Calculated properties

| Crystal | Symmetry | System | Theory | Remark | Result |
|---|---|---|---|---|---|
| tetragonal CaYPt2 | P4/mmm | +1.5% uniaxial strain along [001], other dimensions held | r2SCAN | - | lowest q = 0 optical phonon frequency ν_opt (minus sign if imaginary) 68.93 cm^-1 |
| trigonal HfFeS2 | P-31m | - | PET-OMat-S (machine-learned potential) | not the ground state | cell volume per atom 16.3 Å³ per atom |